DFT results

According to DFT-HSE06, Cu2RbFrTe2 (C2/m) has a lattice constant a of 7.835 Å, a lattice constant b of 4.529 Å, a lattice constant c of 11.31 Å, a density of 5.716 g/cm³, a mean distance to the nearest neighbour of 3.024 Å and a mean distance from Cu to its 3 nearest neighbours of 2.613 Å.
According to DFT-r2SCAN, AlAuZr (P63/mmc) (-3% [11-20] uniaxial strain) has a lattice constant a of 4.412 Å, a lattice constant c of 6.619 Å, a density of 9.551 g/cm³, a mean distance to the nearest neighbour of 2.672 Å, a shortest distance from Au to its first shell of neighbours of 2.512 Å and a longest distance from Au to its first shell of neighbours of 2.552 Å.
According to DFT-r2SCAN, NbTiSi2As2 (P4mm) has a lattice constant a of 3.482 Å, a lattice constant c of 7.884 Å, a density of 6.024 g/cm³ and a mean distance to the nearest neighbour of 2.598 Å.
At the DFT-r2SCAN level, NiTiC (P-62m) shows a lattice constant a of 5.630 Å, a lattice constant c of 3.157 Å, a density of 6.817 g/cm³ and a mean distance to the nearest neighbour of 2.178 Å.
At the DFT-r2SCAN level, Zr2N2O (I4/mmm) shows a lattice constant a of 4.014 Å, a lattice constant c of 11.06 Å, a density of 4.220 g/cm³ and a mean distance to the nearest neighbour of 2.043 Å.
At the DFT-PBEsol level, Y3Ni2Au (P4/mmm) shows a lattice constant a of 3.400 Å, a lattice constant c of 10.30 Å, a density of 8.104 g/cm³ and a mean distance to the nearest neighbour of 2.930 Å.
At the DFT-r2SCAN level, Y2AsN (P4/mmm) (5 GPa) shows a lattice constant a of 3.776 Å, a lattice constant c of 5.374 Å, a density of 5.780 g/cm³, a mean distance to the nearest neighbour of 2.670 Å, a shortest distance from As to its first shell of neighbours of 2.670 Å and a longest distance from As to its first shell of neighbours of 2.687 Å.
At the r2SCAN+D3(BJ) level, HgNO2 (P21/c) shows a lattice constant a of 4.261 Å, a lattice constant b of 10.70 Å, a lattice constant c of 6.151 Å, a density of 6.167 g/cm³, a mean distance to the nearest neighbour of 1.496 Å and a β of the conventional cell of 108.8 °.
According to DFT-r2SCAN, RuSc4Mg3 (P4/mmm) has a lattice constant a of 3.260 Å, a lattice constant c of 16.39 Å, a density of 3.373 g/cm³ and a mean distance to the nearest neighbour of 3.020 Å.
At the DFT-r2SCAN level, GaBiO3 (Cm) (9 GPa) shows a lattice constant a of 5.161 Å, a lattice constant b of 5.154 Å, a lattice constant c of 4.493 Å, a density of 9.081 g/cm³, a mean distance to the nearest neighbour of 1.938 Å and a shortest distance from O to its first shell of neighbours of 1.810 Å.
According to DFT-r2SCAN, KInO2 (P-3m1) has a lattice constant a of 3.281 Å, a lattice constant c of 6.322 Å, a density of 5.239 g/cm³ and a mean distance to the nearest neighbour of 2.356 Å.
At the DFT-r2SCAN level, Co2RhTi (P4/mmm) shows a lattice constant a of 3.635 Å, a lattice constant c of 3.664 Å, a density of 9.215 g/cm³, a mean distance to the nearest neighbour of 2.570 Å and a mean distance from Co to its 12 nearest neighbours of 2.577 Å.
According to DFT-r2SCAN, ZnMg3O4 (Pmmm) (-2% [010] uniaxial strain) has a lattice constant a of 3.002 Å, a lattice constant b of 4.129 Å, a lattice constant c of 5.998 Å, a density of 4.518 g/cm³, a mean distance to the nearest neighbour of 2.065 Å and a shortest distance from Mg to its first shell of neighbours of 2.065 Å.
At the DFT-r2SCAN level, InTa3 (P4/mmm) shows a lattice constant a of 3.435 Å, a lattice constant c of 6.360 Å, a density of 14.55 g/cm³ and a mean distance to the nearest neighbour of 2.871 Å.
In the lab, unstrained GaN (P63mc) shows a density of 6.095 g/cm³. In the lab, unstrained GaN (hexagonal, P63mc) shows a = 3.19, c = 5.19 Å. According to DFT-r2SCAN, GaN (+2.4% [1-100] uniaxial strain) has a lattice constant a of 3.241 Å, a lattice constant c of 5.172 Å, a density of 6.006 g/cm³, a mean distance to the nearest neighbour of 1.957 Å, a shortest distance from N to its first shell of neighbours of 1.957 Å and a longest distance from N to its first shell of neighbours of 1.967 Å.
According to DFT-PBEsol, InTi2Hf (P4/mmm) has a lattice constant a of 4.231 Å, a lattice constant c of 4.145 Å, a density of 8.706 g/cm³ and a mean distance to the nearest neighbour of 2.962 Å.